crystal; space group; method; remark; magnetic moment [μB/atom]
Li4Cd2InVS8; P2; r2SCAN; -; 0.00
Cr2P; Pnnm; r2SCAN; the magnetic order is undecided; 0.14